DFT results

Within r²SCAN+rVV10, tetragonal Ba₂CaPbTi₄O₁₂ (I4/mmm, no. 139) (remark: doubtful: it includes the strain energy of another functional's geometry) is found to have a ΔH_mix relative to BaCaTi₂O₆ (P4/mmm) and BaPbTi₂O₆ (P4/mmm) of 1.807 meV/atom.